Calculated properties

CaZnPH (P63mc), (11-20) surface, 4.0 Å film; DFT-r2SCAN; electron affinity 2.4 eV
MnIr3Al2 (P-3m1); optB88-vdW (remark: doubtful: it includes the strain energy of another functional's geometry); formation energy -0.7 eV per atom
Hg2Zn2STe3 (Cm), (010) surface, 4.3 Å film; DFT-r2SCAN; surface energy 0.2 J/m²
tetragonal PtSnO4 (I4_1md, #109), (1 1 0) face, 4.6 Å thin film; DFT-PBEsol; ionization potential 6.6 eV
C40 chromium disilicide (P6_222, #180), Y on the Cr site (Y_Cr), 1/9 substitution; MS-B86bl; net spin moment of the cell 0.984 μB; largest spin moment on one atom 0.228 μB
trigonal Ni3Pt2Co (P3m1, #156), (11-20) face, 5.3 Å thin film; DFT-HSE06; net magnetic moment 1.0 μB per atom
4Hc-tantalum diselenide (P6_3mc, #186), Ge on the Se site (Ge_Se) (site 2 of 4), x_Ge = 4.17%; r2SCAN+rVV10; lattice constant a 3.474 Å; lattice constant c 25.52 Å; mean distance from the doped site to its 3 nearest neighbours 2.559 Å; change in volume per atom 0.234 %
monoclinic GaZnAg3Mg (P2_1/m, #11); DFT-r2SCAN; lattice constant a 7.722 Å; lattice constant b 2.937 Å; lattice constant c 9.306 Å; density 7.864 g/cm³; mean distance to the nearest neighbour 2.729 Å; β of the conventional cell 104.9 °
monoclinic HfCaGeO5 (C2/c, #15), Cl on the O site (Cl_O) (site 1 of 3), 1/20 substitution; DFT-r2SCAN; substitution energy 4.5 eV
cubic V2U (Fd-3m, #227), La on the U site (La_U), 1/8 substitution; DFT-PBEsol; density of states within about 0.4 eV of the Fermi level 1.777 states/eV per atom
AgCu2PS4 (Pmn21), Sb substituting for P, 1 in 4; GW (G0W0@r2SCAN); calculated widest gap near the Fermi level 1.402 eV; calculated gap between filled and empty levels 1.402 eV
monoclinic AlIn4As3Sb2 (Cm, #8); DFT-PBEsol (remark: without LO-TO splitting); highest zone-center phonon frequency 327 cm⁻¹